Task: estimate the r²SCAN result for a 2D form of Se4 Ta1 W1.
Answer: electronic density of states near the Fermi level (within about 0.2 eV) 0.444 states/eV per atom

Task: estimate the PW91 result for monoclinic Co3 Cu4 Ni1 (C2, no. 5) (+1% biaxial strain in the (100) plane).
Answer: electronic density of states near the Fermi level (within about 0.2 eV) 1.025 states/eV per atom, electron spin polarization in an energy window around E_F -68.92 % and largest local magnetic moment (spin contribution) 1.614 μ_B

Task: estimate the PBE result for tetragonal Cr1 Hf4 N5 (I4/m, no. 87) (-2% biaxial strain in the (001) plane).
Answer: electronic density of states near the Fermi level (within about 0.2 eV) 0.362 states/eV per atom, electron spin polarization in an energy window around E_F 17.01 % and largest local magnetic moment (spin contribution) 2.736 μ_B

Q: What does PBE give for cubic Mo3 N1 Tl1 (Pm-3m, no. 221) (on the lattice of Ti3TlN)?
A: The electronic density of states near the Fermi level (within about 0.2 eV) is 0.631 states/eV per atom, the G_Hill is 114.6 GPa, the aggregate Young's modulus Y (VRH) is 292.8 GPa, the c11 is 425.8 GPa, the c12 is 116.2 GPa and the c44 is 93.56 GPa.

Q: What does r²SCAN give for hexagonal Fe7 Ru1 (P-6m2, no. 187) (at 8 GPa) (remark: doubtful)?
A: The electronic density of states near the Fermi level (within about 0.2 eV) is 1.038 states/eV per atom.

Task: estimate the optB88-vdW result for monoclinic S2 Se2 Sn1 Ti1 (P2/m, no. 10).
Answer: electronic density of states near the Fermi level (within about 0.2 eV) 0.286 states/eV per atom

Task: estimate the optB88-vdW result for hexagonal As4 Mo3 Ta1 (P-6m2, no. 187).
Answer: electronic density of states near the Fermi level (within about 0.2 eV) 0.423 states/eV per atom

Task: estimate the LDA result for monoclinic Ag1 Au1 Pt2 (P2/m, no. 10) (+1.8% shear strain between [010] and [001]).
Answer: electronic density of states near the Fermi level (within about 0.2 eV) 0.473 states/eV per atom, strain-induced change in total energy 0.808 meV/atom and tangential stress 0.932 GPa